W_1 on Ag(110)
functional: r2SCAN+rVV10
remark: this method missed its lab check on metal adatoms; one such structure, met by chance
adsorption energy from the free atom, once it has entered or rearranged the surface: -3.728 eV